Computed values

As2 Li2 Sr1 [P4/mmm] was studied in r²SCAN+rVV10, where its density equals 3.98 g/cc, its E_hull (compound itself excluded from the hull) equals 85 meV per atom, its energy of cohesion equals 3.18 eV/atom and its DOS at the Fermi level equals 0.17 per eV per atom.

Within r2SCAN, Ba2P2S6 [P21/c] is found to have a formation energy from the elements of -1.39 eV/atom.

half-Heusler LiMgP [F-43m] was studied in HSEsol, where its formation energy from the elements equals -0.86 eV/atom.

ordered Hf0.375Zr0.625SiO4 [P2] was studied in r2SCAN, where its density equals 5.49 g/cc, its E_hull (compound itself excluded from the hull) equals 0 meV per atom and its energy of cohesion equals 7.09 eV/atom.